Computed values

TiTeS [C2/m] / r²SCAN+rVV10 / N(EF) with SOC 0.28 per eV per atom
Y5CoSe4 [I4/m] / DFT-HSE06 / theoretical direct band gap 0.42 eV